Formula & Case & Functional & Remark & Fermi-contact hyperfine coupling a for silicon-29 [MHz] & ²⁹Si anisotropic hyperfine parameter b (with A∥ = a + 2b) [MHz] \\
\hline
c-silicon & complex of substitutional S and substitutional Zn, charge +1, spin 1/2, about Cs symmetry, nucleus: Si with 4 Si at 2.35 to 2.36 Å, 3.81 Å from the atom with the most spin, mean of 2 alike, the lower in isotropic coupling's size of 2 such & DD-PBE0 on HSE06 geometries & probably depends on the cell's size; the isotropic part lacks core polarization & -3.05 & -2.27 \\
4H-silicon carbide & complex of Cl on the C site and vanadium on the Si site, 4H polytype, charge -1, spin 3/2, on the hexagonal site of C and the hexagonal site of Si, about Cs symmetry, nucleus: Si with 4 C at 1.84 to 1.91 Å, 2.78 Å from the atom with the most spin & hybrid DFT (HSE06) & the isotropic part lacks core polarization & -9.35 & 0.75 \\